First-principles data

Q: What does DFT-r2SCAN give for VTa3N4O4 (space group Cm)?
A: The calculated band-gap energy is 1.44 eV.